DFT results

| Compound | Space group | System | Functional | DOS within ~0.4 eV of EF [states/eV per atom] |
|---|---|---|---|---|
| TiMoMn4 | F-43m | Ag_Ti, 1 in 4 | PBEsol | 1.320 |